Calculated properties

Compound, Space group, Theory, VB1–VB2 splitting [eV]
orthorhombic cesium copper zirconium selenide (CsCuZrSe3), Cmcm, r2SCAN+rVV10, 0.23
monoclinic AlTlP2S7, C2, r²SCAN, 0.27
triclinic C13H13FO4S, P-1, r2SCAN+rVV10, 0.14
ScTaRh2Sb2, Pmn21, r²SCAN, 0.18
monoclinic C10H6N8, P2_1/c, r2SCAN+rVV10, 0.00
monoclinic rubidium thorium rhenium nitride (Rb2ThRe2N6), C2/m, r²SCAN, 0.26
monoclinic silver magnesium palladium fluoride (Ag2MgPdF6), C2/m, r²SCAN, 0.30
rhombohedral ordered Mg0.5Cd0.5Te, R3m, r2SCAN+rVV10, 0.00